First-principles data

## Br₅Cs₂MoO [I4mm], (100) facet, 3.7-Å-thick slab
HISS results
magnetization M: 0.1 μB/atom

## Ni₃Rh₂, thin film exposing the (0001) face, ~10 Å thick ({111} of the parent cubic lattice), outermost Ni replaced by Co
PBEsol+SOC results
magnetization M: 1.1 μB/atom

## Cl₆IrLi₂ [R-3]
HSE results
magnetization M: 0.1 μB/atom

## IrNi₃Pd₂ [Amm2]
r²SCAN results
magnetization M: 0.7 μB/atom

## rock-salt BiPu, (110) facet, 11.1-Å-thick slab
LDA results
remark: not the ground state
magnetization M: 2.6 μB/atom

## Co [Fm-3m]
LDA results
magnetization M: 1.6 μB/atom
lab value: saturation moment per atom = 1.7 μB (fcc, bulk phase value)

## BCo₆Ta₂ [Fm-3m]
GGA-PBEsol results
magnetization M: 0.1 μB/atom

## Fe₃Ge [Cmcm]
GGA-PBEsol results
magnetization M: 1.6 μB/atom
lab value: Fe3Ge (hexagonal D0_19 (ε), P63/mmc): saturation moment per atom = 1.65 μB (0 K)

## PtNi3 [R-3m], (10-10) surface, 5.3 Å film
BEEF-vdW results
magnetization M: 0.7 μB/atom

## CoCuRu, thin film exposing the (10-10) face, thickness ≈ 9 Å, Pt substituted for the outermost Cu
GGA-PBEsol results
magnetization M: 0.6 μB/atom

## Hg₂U [P6/mmm], (11-20) facet, 12.7-Å-thick slab
r²SCAN results
magnetization M: 1.1 μB/atom

## AsCrPd [Pnma], (001) facet, 15.1-Å-thick slab
r²SCAN results
magnetization M: 1.1 μB/atom

## GdHg, thin film exposing the (110) face, ~13 Å thick
HSE results
magnetization M: 3.9 μB/atom

## B₄FeTa [P6/mmm], (11-20) facet, 6.2-Å-thick slab
PBEsol+SOC results
magnetization M: 0.2 μB/atom

## Cu₅NiPt₂ [R3m], (11-20) facet, 5.3-Å-thick slab
r²SCAN results
magnetization M: 0.1 μB/atom

## Co₃Ni [R-3m], (11-20) facet, 4.9-Å-thick slab
GGA-PBEsol results
magnetization M: 1.5 μB/atom

## FeGa₃Nb₂ [P6₃/mmc], (10-10) facet, 8.7-Å-thick slab
r²SCAN results
remark: doubtful
magnetization M: 0.3 μB/atom

## Fe₃Ga₄Mn₄Ni₄Ru [P-43m]
LDA results
magnetization M: 1.0 μB/atom

## CuO₄S [P2₁/m]
HLE17 results
remark: not the ground state
magnetization M: 0.2 μB/atom

## CoNi₄Pt₂ [C2/m], (100) facet, 8.4-Å-thick slab
r²SCAN results
magnetization M: 0.9 μB/atom

## Fe₄MgRh₅ [P4/mmm], (110) facet, 6.3-Å-thick slab
HSE03 results
magnetization M: 1.8 μB/atom

## Co₃Pd₂Pt [C2/m], (100) facet, 21.9-Å-thick slab
r²SCAN results
magnetization M: 1.2 μB/atom

## LaO₆RuSb [P312], (11-20) facet, 10.5-Å-thick slab
r²SCAN+D3(BJ) results
magnetization M: 0.1 μB/atom

## Co₃FePd₃ [Imm2], (100) facet, 4.0-Å-thick slab
GGA-PBEsol results
magnetization M: 1.4 μB/atom

## GaNi₃Pt₄ [I4/mmm]
HSE12s results
magnetization M: 0.6 μB/atom

## Co6Cu [C2/m]
GGA-PBEsol results
magnetization M: 1.4 μB/atom

## Al₄Co₆Ir₄NiPt [Fmmm]
r²SCAN results
magnetization M: 0.8 μB/atom

## α″-Fe₈N, (101) facet, 4.1-Å-thick slab
GGA-PBEsol results
magnetization M: 2.1 μB/atom

## AlCo₄W [P-3m1], (10-10) facet, 12.0-Å-thick slab
WC results
magnetization M: 0.7 μB/atom

## ScZrRuFe [F-43m], (110) surface, 4.5 Å film
HSE03 results
magnetization M: 0.5 μB/atom

## Co₃Ni₂Pt [C2/m], (100) facet, 11.4-Å-thick slab
HSE12s results
remark: doubtful: the run may have ended in a false, metastable or unconverged electronic or spin state
magnetization M: 1.5 μB/atom

## CrRaS₂ [P4/nmm], (001) facet, 9.1-Å-thick slab
GGA-PBEsol results
magnetization M: 1.0 μB/atom